Simulation summary

Calculations on the (110) surface of WCrFeAl [F-43m] (4.1 Å film) with GGA-PBEsol yield a net spin moment of 0.69 μB/atom.
With GGA-PBEsol, we obtain for the (110) surface of HfFeIrGa [F-43m] (8.7 Å film) a net spin moment of 0.19 μB/atom.
With rVV10, we obtain for a two-dimensional structure of Co2TeO3Cl2 [P21/m] (number of layers: 1) a net spin moment of 0.75 μB/atom.
Calculations on Mn2Ge [P63/mmc] with HSE yield a net spin moment of 2.17 μB/atom.